DFT results

With r2SCAN+rVV10, we obtain for germanium-antimony-tellurium glass (48 at.% Ge, 20 at.% Sb and 32 at.% Te) (remark: a learned potential made the glass) a gravimetric density of 5.646 g/cm³, a Young's modulus of elasticity of 39.4 GPa, an average coordination number of 3.21, a mean bond length ⟨d⟩ of 2.667 Å and a per-atom formation energy of 0.0976 eV atom⁻¹.
Calculations on Si20.7Sr12.2Al7.7O48.2N11.3 glass with r2SCAN+rVV10 (remark: a learned potential made the glass) yield a gravimetric density of 3.312 g/cm³, a Young's modulus of elasticity of 84.3 GPa, an avg. CN of cations of 4.87, a mean bond length ⟨d⟩ of 2.096 Å and a per-atom formation energy of -2.78 eV atom⁻¹.
With r2SCAN+rVV10, we obtain for amorphous In61Al17Sn13Zn9 oxide (remark: a learned potential made the glass) a gravimetric density of 6.254 g/cm³, a Young's modulus of elasticity of 115 GPa, an avg. CN of cations of 5.41, a mean bond length ⟨d⟩ of 2.082 Å and a per-atom formation energy of -2.01 eV atom⁻¹.
Calculations on Al17.4Si13Hf5.8O63.8 glass with r2SCAN+rVV10 (remark: a learned potential made the glass) yield a gravimetric density of 3.962 g/cm³, a Young's modulus of elasticity of 111 GPa, an avg. CN of cations of 4.59, a mean bond length ⟨d⟩ of 1.811 Å and a per-atom formation energy of -3.18 eV atom⁻¹.
With r2SCAN+rVV10, we obtain for Si16.5Al13.6La6.6O63.3 glass (remark: a learned potential made the glass) a gravimetric density of 3.465 g/cm³, a Young's modulus of elasticity of 89.2 GPa, an avg. CN of cations of 4.68, a mean bond length ⟨d⟩ of 1.931 Å and a per-atom formation energy of -3.22 eV atom⁻¹.
With r2SCAN+rVV10, we obtain for Al15.6Hf14.1Sr9.4O60.9 glass (remark: a learned potential made the glass) a gravimetric density of 5.883 g/cm³, a Young's modulus of elasticity of 107 GPa, an avg. CN of cations of 5.62, a mean bond length ⟨d⟩ of 2.157 Å and a per-atom formation energy of -3.45 eV atom⁻¹.
Calculations on Al14.9Hf9.9Sr7.3Si6.1O61.8 glass with r2SCAN+rVV10 (remark: a learned potential made the glass) yield a gravimetric density of 5.099 g/cm³, a Young's modulus of elasticity of 104 GPa, an avg. CN of cations of 5.32, a mean bond length ⟨d⟩ of 2.076 Å and a per-atom formation energy of -3.37 eV atom⁻¹.
With r2SCAN+rVV10, we obtain for germanium-tellurium-selenium glass (44 at.% Ge, 18 at.% Te and 38 at.% Se) (remark: a learned potential made the glass) a gravimetric density of 4.895 g/cm³, a Young's modulus of elasticity of 25.3 GPa, an average coordination number of 2.87, a mean bond length ⟨d⟩ of 2.528 Å and a per-atom formation energy of -0.0850 eV atom⁻¹.
Calculations on Si22.2P9.5O68.3 glass with r2SCAN+rVV10 (remark: a learned potential made the glass) yield a gravimetric density of 2.387 g/cm³, a Young's modulus of elasticity of 65.6 GPa, an avg. CN of cations of 4.05, a mean bond length ⟨d⟩ of 1.601 Å and a per-atom formation energy of -2.72 eV atom⁻¹.
Calculations on amorphous Si50Y24B18Al8 oxide with r2SCAN+rVV10 (remark: a learned potential made the glass) yield a gravimetric density of 3.120 g/cm³, a Young's modulus of elasticity of 76.5 GPa, an avg. CN of cations of 4.45, a mean bond length ⟨d⟩ of 1.848 Å and a per-atom formation energy of -3.13 eV atom⁻¹.
Calculations on arsenic-selenium glass (15 at.% As and 85 at.% Se) with r2SCAN+rVV10 (remark: a learned potential made the glass) yield a gravimetric density of 4.246 g/cm³, a Young's modulus of elasticity of 12.0 GPa, an average coordination number of 2.16, a mean bond length ⟨d⟩ of 2.385 Å and a per-atom formation energy of 0.0507 eV atom⁻¹.
With r2SCAN, we obtain for amorphous Fe68Nb19B13 (remark: a learned potential made the glass) a gravimetric density of 7.763 g/cm³, an average coordination number of 12.4, a mean bond length ⟨d⟩ of 2.605 Å and a per-atom formation energy of 0.0654 eV atom⁻¹.
With r2SCAN+rVV10, we obtain for Si18.5Al9.4Ti7O65.1 glass (remark: a learned potential made the glass) a gravimetric density of 2.643 g/cm³, a Young's modulus of elasticity of 78.0 GPa, an avg. CN of cations of 4.21, a mean bond length ⟨d⟩ of 1.716 Å and a per-atom formation energy of -3.06 eV atom⁻¹.
With r2SCAN+rVV10, we obtain for Si27.9Li8.4Zn1.9O61.8 glass (remark: a learned potential made the glass) a gravimetric density of 2.380 g/cm³, a Young's modulus of elasticity of 58.4 GPa, an avg. CN of cations of 3.88, a mean bond length ⟨d⟩ of 1.715 Å and a per-atom formation energy of -2.83 eV atom⁻¹.
With r2SCAN+rVV10, we obtain for Sn20.5Ga12.6In2.9O64.1 glass (remark: a learned potential made the glass) a gravimetric density of 6.215 g/cm³, a Young's modulus of elasticity of 128 GPa, an avg. CN of cations of 5.47, a mean bond length ⟨d⟩ of 2.027 Å and a per-atom formation energy of -1.83 eV atom⁻¹.
Calculations on Si21.1Ta8.6Ti2.2O68.1 glass with a learned potential yield a specific mass of 3.536 g/cm³, an atomic density of 63.69 atoms/nm³ and a cation coordination number (average) of 4.35.